DFT results

formula; space group; system; method; result; observed
MgFe3C; Pm-3m; -; DFT (PBEsol); "length of lattice vector a 3.777 angstrom; crystallographic density D_x 6.282 g/cm^3; avg. NN distance r_NN 2.045 angstrom; average distance from Mg to its 12 nearest neighbors 2.671 angstrom"; -
CdInAlSe₄; I-4, no. 82; -; r2SCAN meta-GGA; "length of lattice vector a 5.984 angstrom; unit cell dimension c 10.96 angstrom"; -
NbCoP; P-62m; -; r2SCAN meta-GGA; "length of lattice vector a 6.033 angstrom; unit cell dimension c 3.630 angstrom; crystallographic density D_x 7.959 g/cm^3; avg. NN distance r_NN 2.346 angstrom; smallest interatomic separation 2.271 angstrom"; -
hexagonal hafnium diboride; -; -; r2SCAN meta-GGA; "length of lattice vector a 3.133 angstrom; unit cell dimension c 3.479 angstrom"; a = 3.139, c = 3.473 Å (AlB2 type)
InGa₃Al₂N₆; P31m, no. 157; -; r2SCAN meta-GGA; "length of lattice vector a 5.570 angstrom; unit cell dimension c 5.192 angstrom"; -
Hf₃Rh₂Al₃; P-62m, no. 189; In_Al defect, 1 in 9; r2SCAN meta-GGA; "length of lattice vector a 7.165 angstrom; unit cell dimension c 3.263 angstrom; average bond length at the dopant site (12 nearest neighbors) 3.057 angstrom; relative variation of the volume per atom 1.010 %"; -
Cs₄Cu₂SbBi; Amm2, no. 38; Zn_Cu defect, 12.5% Zn; r2SCAN meta-GGA; "length of lattice vector a 7.048 angstrom; b 11.87 angstrom; unit cell dimension c 8.004 angstrom; average bond length at the dopant site (2 nearest neighbors) 2.539 angstrom; relative variation of the volume per atom 0.678 %"; -
IrSn₂; Fm-3m, no. 225; Na_Ir defect, 1 in 8; r2SCAN meta-GGA; "length of lattice vector a 6.442 angstrom; average bond length at the dopant site (8 nearest neighbors) 2.956 angstrom; relative variation of the volume per atom 3.522 %"; -